Be2 Cd2 S3 Se1 in Pmm2 by LDA → ΔE_f -0.78 eV atom⁻¹
Ca1 Cl4 Sn1 in P4/nmm, pressure: 2 GPa by HSE06@PBE → theoretical minimum direct band gap 4.169 eV